First-principles data

Task: estimate the hybrid DFT (HSE06) result for KLa2I5 (I4/mcm).
Answer: calculated band gap E<sub>g</sub> 0.79 eV

Q: What does DFT (r2SCAN) give for SrPd<sub>2</sub>Sn<sub>2</sub> intermetallic (I4/mmm, #139)?
A: The total magnetic moment per atom is 0.00 μ_B/atom.

Task: estimate the r2SCAN+rVV10 result for manganese ruthenium oxide (MnRuO<sub>3</sub>) (P-1, #2).
Answer: largest site-resolved magnetic moment 3.24 μB and magnetisation μ<sub>0M</sub> 0.00 T

Q: What does DFT (PBE) give for europium gold arsenide (Eu<sub>2</sub>AuAs) (R-3m, #166)?
A: The ΔH<sub>f</sub> is -1.00 eV/atom.

Task: estimate the r2SCAN+rVV10 result for LaHBr (R-3m, #166).
Answer: monolayer ionization potential 3.61 eV, work function difference ΔΦ between the two faces of a free-standing layer 0.00 eV, calculated bulk-to-monolayer band-gap widening 0.00 eV, net sheet magnetisation of a free-standing layer 0 μB per nm² and energy per unit area required to peel a layer from the bulk 12.8 meV/Å²

Q: What does r2SCAN+U give for calcium molybdenum fluoride (CaMoF<sub>6</sub>) (P-1, #2) (remark: the magnetic order is undecided)?
A: The largest site-resolved magnetic moment is 1.10 μB, the magnetisation μ<sub>0M</sub> is 0.17 T and the energy of the lowest non-ferromagnetic order relative to the ferromagnetic state is 0.0 meV per magnetic atom.

Q: What does DFT (r2SCAN) give for KAlSiO4 (R3)?
A: The ΔH<sub>f</sub> is -3.00 eV/atom.
When K2Al2Si2O8 (phase not stated) is measured, the formation enthalpy is -1013.4 kcal/mol (298 K).

Task: estimate the DFT (PBE) result for NiWTe (P21/m).
Answer: total magnetic moment per atom 0.00 μ_B/atom

Q: What does r2SCAN+rVV10 give for TlCdO2Cl (R-3m)?
A: The calculated smallest direct band-gap energy E<sub>g</sub>,dir is 0.64 eV.

Task: estimate the DFT (r2SCAN) result for CaB<sub>8</sub>O<sub>7</sub>N<sub>4</sub> (P1, #1).
Answer: ρ<sub>calc</sub> 2.45 g/cm3 and cohesive energy per atom 6.72 eV/atom

Q: What does DFT (r2SCAN) give for Mg2Zn3Ga (P63/mmc)?
A: The ρ<sub>calc</sub> is 5.29 g/cm3, the ΔE vs. competing phases is 24 meV per atom, the cohesive energy per atom is 1.92 eV/atom and the total density of states (TDOS) at E<sub>F</sub> is 0.24 per eV per atom.

Q: What does DFT (r2SCAN) give for CsSn<sub>2</sub>O<sub>3</sub>F<sub>3</sub> (F-43m, #216)?
A: The ΔH<sub>f</sub> is -2.31 eV/atom.